r²SCAN+rVV10 predicts that the reaction Si-O + H2O → Si-OH + H-O of one molecule with one Si-O bond in amorphous-phase Si$_2$N$_2$O (one representative site, d(Si–O) = 1.61 Å, ∠Si–O–Si = 122°, attacked Si bound to 3 O + 1 N, leaving O to 2 Si) (remark: this method missed its lab check on reaction energies; a learned potential made the glass; other bonds change too; the attacked bond doesn't fully break) has a free energy of reaction (each gas at 1 bar, 25 °C) of 2.02 eV, a free energy of reaction (each gas at 1 bar, 400 °C) of 2.66 eV and a free energy of reaction (each gas at 1 bar, 900 °C) of 3.45 eV. r²SCAN+rVV10//rev-vdW-DF2 gives the reaction CH3CH* → CH3C* + H* on Si-terminated PtSi(011) (axes b < a < c) (remark: the same calculation in rev-vdW-DF2 missed its lab check) an activation barrier from the adsorbed reactant of 1.64 eV. r²SCAN with semicore states predicts that an O atom (bonded to 2 Ga and 1 Zn at 1.84 to 1.94 Å) in amorphous InGaZnO$_4$ generated with a cooling rate of 270 K/ps (melt-quench model no. 6, without defects) (remark: such values missed their lab check; a learned potential made the glass) has a quadrupole coupling C_Q of ¹⁷O of 5.53 MHz. r²SCAN+rVV10 predicts that the band of the antisymmetric Hf-N stretch of N bonded to two C and Hf (mixed with the rock of CH3 bonded to N; one mode per cell) at the reacting site after the step N-H* + Hf(NMe2)4 → N-Hf(NMe2)3* + HNMe2 on AlN(10-10) passivated with one NH$_2$ group on every outermost Al and one H atom on every outermost N (computational cell 0.9 nm² in area) (remark: the product may have lower forms) has a mean length of the stretching bonds of 2.083 Å. r²SCAN+rVV10 gives one palladium atom on an unsupported, defect-free monolayer of 1H-MoTe$_2$ (at its adsorption site) a Bader charge of Pd of -0.18 e, a Hirshfeld moment of Pd of 0.00 μB, a net spin moment of 0 μB, a shortest Pd-Te distance of 2.54 Å and a shortest Pd-Mo distance of 2.96 Å. rev-vdW-DF2//r²SCAN+rVV10 gives benzaldehyde adsorbed on dried amorphous SiO2, with strained, exposed Si and 1.4 free OH per nm² (coverage 0.69 per nm², intact) (remark: the same calculation in r2SCAN+rVV10 missed its lab check; one small patch, and a learned potential made the glass; the surface is metastable, as it has a lower form; at best metastable, as a reacted form is lower in r2SCAN+rVV10) an adsorption energy (negative if bound) of -1.35 eV. scalar-relativistic MP2 gives the isolated neutral He–Ne diatomic system (lowest potential curve found, separated-atom asymptote set to zero) (remark: the same calculation in r2SCAN missed its lab check on noble gases' repulsion below 80 eV) an interaction energy (0.6 Å apart) of 44.23 eV, an interaction energy (0.7 Å apart) of 32.09 eV, an interaction energy (0.8 Å apart) of 22.77 eV, an interaction energy (0.9 Å apart) of 15.59 eV, an interaction energy (1 Å apart) of 10.42 eV and an interaction energy (1.1 Å apart) of 6.872 eV. transition-state theory on RPBE with r²SCAN+rVV10's prefactor gives a single adatom of Ru on W(110) with one quarter of its top-layer sites taken by Au (remark: not checked against measurements; the adatom is metastable, as it's lower once it enters or rearranges the surface; the added element's arrangement is assumed; the prefactor is assumed, and may be tenfold off) a rate per path of exchange with a surface atom (25 °C) of 0.18 s⁻¹, a rate per path of exchange with a surface atom (100 °C) of 83 s⁻¹, a rate per path of exchange with a surface atom (250 °C) of 88000 s⁻¹ and a rate per path of exchange with a surface atom (400 °C) of 4.2e+06 s⁻¹. ωB97M-V//ωB97X-D3(BJ) predicts that the gas-phase dissociation Zr(NH2)(NMe2)⁺ → Zr(NMe2) + NH2⁺ (remark: not checked against measurements; a ground state's spin is unsure) has a dissociation energy at 0 K of 9.69 eV. ωB97M(2)//PBE0-D3(BJ) gives the gas-phase reaction Si(NEt2)(OMe)3 → SiH(OMe)3 + EtN=CHMe (remark: not checked against measurements) a reaction enthalpy at 298 K of 145.7 kJ/mol. ωB97M-V/SMD//B3LYP-D4 with 12 explicit outer waters gives aqueous [B(C2O4)(OH)(H2O)] (tetrahedral, singlet, ligand bound by 2 carboxyl O; ligand, in any protonation state: oxalate) (remark: a species often fell apart among outer waters) a total intrinsic atomic orbital charge on the outer waters of 0.27 e. RPBE gives germanium impurity diffusion along the Σ7 [-111](321) STGB of FCC gold (remark: the same calculation in r2SCAN missed its lab check; may depend on the cell's width) an activation energy in the easiest direction minus the bulk's of 0.00 eV and an activation energy in the easiest direction minus the bulk's, plus the segregation energy of -0.43 eV. HSE06 predicts that a Si vacancy near the interface of SiO2 on 4H-SiC(11-20) (6.8 Å inside the 4H-SiC as measured from interface 2, site with 4 bonds to C) (remark: one site in one model) has a net spin moment (charge state -2) of 2 μB, a shortest distance across the vacancy, C-C (charge state -2) of 3.35 Å and a largest Hirshfeld spin of one atom, on C (charge state -2) of 0.54 μB. ωB97M-V//r²SCAN+rVV10 predicts that SiMe3(OEt) adsorbed on hydroxylated monoclinic ZrO2(-111), with 4.5 bridging OH per nm² (coverage 0.75 × 10¹⁴ cm⁻², molecular state) (remark: not checked against measurements; a bond of the surface opens) has an adsorption energy (negative if bound) of -1.19 eV. harmonic transition-state theory on r²SCAN+rVV10//rev-vdW-DF2 predicts that the surface reaction NH$_2$* + O* → NH* + OH* on the Si-terminated (112) surface of tetragonal WSi$_2$ (remark: the same calculation in rev-vdW-DF2 missed its lab check on barriers; the surface itself rearranges) has a log10 of the forward rate constant in s⁻¹ (200 °C, per site at unit coverages) of -0.5, a log10 of the forward rate constant in s⁻¹ (300 °C, per site at unit coverages) of 1.6 and a log10 of the forward rate constant in s⁻¹ (400 °C, per site at unit coverages) of 3.2. r²SCAN+rVV10 gives monolayer WSe$_2$ capped with one WSSe layer (Se-W-S, S facing up) in AbA BaB stacking order (stacking listed bottom to top, anions in uppercase, layers strained to a common in-plane lattice constant) (remark: not checked against measurements) a valence band maximum relative to the vacuum above (at Γ) of -5.829 eV, a share of the valence band maximum on layer 1 from the bottom of 20 %, a share of the valence band maximum on layer 2 from the bottom of 80 %, a conduction band minimum relative to the vacuum above (at 0.55 of the way from Γ to K) of -4.356 eV, a share of the conduction band minimum on layer 1 from the bottom of 65 % and a share of the conduction band minimum on layer 2 from the bottom of 35 %.